DFT results

DFT (PBEsol) predicts that Co substituting for Ni (next to 9 Ni and 3 Sn) in Ni5Sn in R32 (1 in 20) (remark: doubtful: the average over energy may be far from the value at the Fermi level itself, and can even change the other way) has an average DOS within approximately ±0.4 eV of the Fermi level of 1.470 states/eV per atom.
DFT (r2SCAN) predicts that a Sr-for-Ca substitution in Zn3RuCa2 in #166 (1 in 8) has a substitutional energy of 0.57 eV.